Computed values

Compound & Space group & Case & Method & Remark & Substitution energy E$_{sub}$ [eV] \\
\hline
KO3Br & #160 & substitutional Rb on the K site, substituted fraction x = 1/7 & SevenNet-l3i5 (machine-learned potential) & - & 0.01 \\
ordered GaSe$_{0.25}$S$_{0.75}$ & P1 & Hg substitutional on Ga (HgGa) (site 2 of 4), 1 in every 16 substituted & PBE+D3(BJ) & - & 1.63 \\
Hf$_2$S$_2$Se$_4$Zr & Cm & Br substitutional on S (BrS), 1 in every 6 substituted & PET-OMat-S+D3(BJ) (machine-learned potential) & - & 0.03 \\
Al$_2$GaInO$_6$ & R3 & Sn substitutional on In (SnIn), 1 in every 4 substituted & PBE & - & 1.53 \\
Sb2SSeI2 & P21/m & Pb substituting for Sb (3-fold site), 1 in 8 & r2SCAN+rVV10 & doubtful: it includes the strain energy of another functional's geometry & 0.05 \\
Al$_3$NiPt & Cm & Si substitutional on Al (SiAl) (next to 6 Al, 2 Ni and 3 Pt), -0.5% biaxial strain in the (11$\bar{2}$0) plane, 1/18 doping & r2SCAN & doubtful: it includes the strain energy of another functional's geometry & 0.57 \\
AsIn & Pa$\bar{3}$ & Sn substitutional on In (SnIn), 1 in every 16 substituted & r2SCAN+D3(BJ)+SOC & doubtful: it includes the strain energy of another functional's geometry & 0.85 \\
HfSe$_2$Te$_2$Zr & P$\bar{3}$m1 & Nb substitutional on Hf (NbHf), 1 in every 4 substituted & rev-vdW-DF2 & - & 1.22 \\
Hf3Zr4N7 & P-1 & O substituting for N (next to 6 Zr), 1 in 14 & PBE & - & -1.38 \\
LiB2C4 & Cmmm & Al substituting for B, 1 in 8 & PBE & - & 1.94 \\
ordered GaSe$_{0.5}$S$_{0.5}$ & P$\bar{6}$m2 & Bi substitutional on S (BiS), 1 in every 8 substituted & r2SCAN+rVV10 & - & 2.88 \\
Au2PbP2 & Cmcm & Mg substituting for Au (2-fold site), 1 in 12 & PBEsol & - & -0.09 \\